First-principles data

Fe<sub>2</sub>CoPt [Fm-3m]
functional: DFT-r2SCAN
maximum magnetic moment on an individual atom: 3.23 Bohr magnetons
magnetization: 1.99 T
abs((N_↑ − N_↓)/(N_↑ + N_↓)) at E<sub>F</sub>: 75 %
ferromagnetic stabilization energy relative to the lowest competing magnetic order: 145 meV per magnetic atom